Computed values

Li2AgVO4 [Pmn21, no. 31] was studied in PBE+U, where its maximum local spin moment equals 0.000 μ_B.
Rh2Ni3Al10 [P4/mmm] (+4.5% biaxial strain in the (001) plane) was studied in GGA-PBE, where its DOS within ~0.4 eV of EF equals 0.419 states/eV per atom, its E_strain equals 40.93 meV per atom and its direction-averaged in-plane stress σip (positive for tension) equals 8.620 GPa.
Within GGA-PBEsol, marcasite-type OsP2 [Pnnm, no. 58] (remark: doubtful) is found to have a ⟨ε∞⟩ of 17.97 and a directionally averaged long-wavelength refractive index of 4.239.
GaAlBN3 [P3m1] was studied in GGA-PBEsol, where its lowest zone-centre optic mode frequency (negative when imaginary) equals 138.6 cm^-1.
Within GGA-PBE, ordered Mg0.5Zn0.5WO4 [P2, no. 3] (+1% biaxial strain in the (001) plane) is found to have a longest Mg bond length in the first coordination shell of 2.219 Å and a strain along the (001) plane normal of -0.718 %.
SrHBr [P4/nmm, no. 129] (on the lattice of SrHI) was studied in PBE+D3(BJ), where its ε(0) equals 10.
ordered Ta0.2Nb0.8N [R-3m, no. 166] (at 12 GPa) was studied in GGA-PBEsol, where its relative volume change equals -3.252 %.
Within PBE0, Al4PAs3 [R3m] (-1.5% biaxial strain in the (0001) plane) is found to have a calculated direct band gap of 3.701 eV.
BaPbZr2O6 [P4/mmm, no. 123] was studied in PET-OMAD-S (machine-learned potential), where its atomic volume equals 14 Å^3/atom.
Within r²SCAN, SnGe3Si2N8 [Pm] (+4.5% shear strain between [001] and [010]) (remark: doubtful) is found to have a hole effective mass mh* harmonically averaged over directions of 1.440 mₑ.
Within LDA+U, MgCoO2 [R-3m] is found to have a maximum local spin moment of 2.617 μ_B.
ordered In0.25Ga0.5Al0.25Sb [R3m, no. 160] was studied in MACE-MPA-0 (machine-learned potential), where its bulk modulus K equals 47 GPa.
Within GGA-PBEsol, Sn4SiGe3N8 [P1] (remark: doubtful: it includes the strain energy of another functional's geometry) is found to have a formation energy from the elements of -0.2 eV/atom.
A 2D sheet of MnBi2Te4 (+1.5% biaxial strain in its plane) was studied in GGA-PBE, where its EA equals 4.1 eV.
α-Zr was studied in LDA (remark: doubtful: it includes the strain energy of another functional's geometry), where its E − E_bcc equals -45.00 meV per atom.
BaPI [Cc] was studied in GGA-PBEsol, where its atomic volume equals 35 Å^3/atom.
Within GGA-PBE, Fe2CoPd [P4/mmm, no. 123] (-4.5% biaxial strain in the (001) plane, other dimensions held) is found to have a DOS within ~0.2 eV of EF of 0.833 states/eV per atom, a mean carrier speed at the Fermi energy of 3.174 10⁵ m/s, a spin polarisation near the Fermi level of -58.33 %, a maximum local spin moment of 2.729 μ_B, an E_strain of 68.30 meV per atom and a direction-averaged in-plane stress σip (positive for tension) of -20.66 GPa.
Within SevenNet-0 (machine-learned potential), B2 W0.5Mo0.5 is found to have a total energy with respect to the Cmmm structure of 11.71 meV per atom.
Within HSE06@PBE, a 2D sheet of ordered Mo0.25W0.75S0.5Se1.5 (+2% biaxial strain in its plane) (remark: doubtful) is found to have an E_vac − E_VBM of 5.6 eV.
ordered SnS1.75Se0.25 [Cm, no. 8] was studied in LDA, where its atomic volume equals 22 Å^3/atom.
ThSb2 [P4/nmm, no. 129] was studied in LAK, where its calculated E_gap equals 0.0 eV.
ordered Hf0.25Zr0.75O2 [P-4m2, no. 115] was studied in PET-OMat-S (machine-learned potential), where its atomic volume equals 11 Å^3/atom.
Within SevenNet-0 (machine-learned potential), ordered MgHf0.5Zr0.5O3 [P4/mmm, no. 123] (remark: without LO-TO splitting) is found to have a top zone-centre optical mode of 842 cm^-1.
PtNiGeSi [Pm] was studied in MACE-MPA-0 (machine-learned potential), where its bulk modulus K equals 152 GPa.